First-principles data

TaTi₄C₅(001) slab [I4/m], 6.5 Å film; DFT-HSE06; work function: 4.0 eV